DFT results

NaLiTaNbO₆ (R3)
functional: r2SCAN meta-GGA
density: 5.869 g/cm³
nearest-neighbor distance averaged over all atoms: 1.966 angstrom
a-axis length: 5.326 angstrom
c: 13.81 angstrom
average nearest-neighbor distance around Li (CN = 6): 2.202 angstrom
average nearest-neighbor distance around Na (CN = 6): 2.387 angstrom

Mg₂CdZn₃O₆ (Cm)
functional: DFT (PBEsol)
remark: doubtful
direction-averaged hole mass m_h (harmonic mean): 0.593 mₑ

Cu₂GaInO₄ (P-3m1)
functional: DFT (PBEsol)
a-axis length: 3.138 angstrom
c: 11.54 angstrom
density: 6.338 g/cm³
nearest-neighbor distance averaged over all atoms: 1.899 angstrom
shortest interatomic distance: 1.833 angstrom

CsIO₃ (R3m), N substitutional on O, 1 in 27
functional: DFT-LDA
net magnetic moment of the simulation cell (spin only): 1 μ_B
largest local spin magnetic moment μ_spin: 0.753 μ_B